## CF in P-3m1
r2SCAN+rVV10 results
bulk modulus: 90 GPa

## 4H-carborundum
DFT (r2SCAN) results
G: 202 GPa
Young's modulus: 468 GPa
experiment: Young's modulus 480 GPa (4H, single crystal, 298 K, p-type layer, doubly-clamped beams, resonant beam frequency); SiC (phase not stated): shear modulus 168 GPa (298 K)